First-principles data

At the PBEsol level, Th4SnO6 [I4/mmm] (partner: Au(111)) shows a work of adhesion to Au(111) by PBEsol of 1.49 J/m².